{"formula": "C₁₇H₁₃ClN₄O", "sg": "No. 2", "xc": "DFT-HSE06", "computed bandgap energy [eV]": 2.73}
{"formula": "TiMo₅Ga₂", "sg": "No. 115", "xc": "DFT-r2SCAN", "intraband plasma frequency [eV]": 2.71, "√⟨v_F²⟩ [×10⁵ m/s]": 2.75, "λ × ρ0 [×10⁻¹⁶ Ω m²]": 20.0, "ħω_p,min [eV]": 2.48, "highest plasma frequency ωp in any direction [eV]": 3.10, "best-axis ρλ [×10⁻¹⁶ Ω m²]": 15.1}
{"formula": "Au₄Zn₃", "sg": "No. 148", "xc": "DFT-r2SCAN", "unscreened intraband plasma energy [eV]": 7.64, "minimum unscreened plasma energy over polarizations [eV]": 7.35, "−ε1/ε2 at 633 nm": 1.9, "opaque-surface solar absorptance α_sol [%]": 18, "visible light transmittance of a 10 nm film [%]": 36, "width of the hyperbolic region [eV]": 0.00}
{"formula": "Cr₅SnSe₈", "sg": "No. 8", "xc": "DFT-r2SCAN", "DOS at the Fermi level [per eV per atom]": 0.23}